Simulation summary

r2SCAN meta-GGA run on Cs5Ge3 in Amm2 finished: atomic volume = 62.0 Å3/atom